DFT-PBEsol gives neutral Ga on the P site (site 1 of 3) in monoclinic InGa6P3Sb4 (Cm, #8) (42-atom cell, from the pure elements) a formation energy of 1.1 eV.
HISS gives a neutral F vacancy in BaCoF6 (R-3m) (32-atom cell) (remark: doubtful) a calculated widest gap near the Fermi level of 2.184 eV.